Calculated properties

HSE06-D3(BJ)//r2SCAN+rVV10 run on otherwise H-covered 3C-SiC(001)-2×1, reaction Cl* → Cl(g) (desorption of a radical) at a surface Si atom, co-adsorbed H on an adjacent Si, slab supercell with 1.52 nm² surface area per side (remark: not checked against measurements) finished: desorption energy (E_des) = 4.63 eV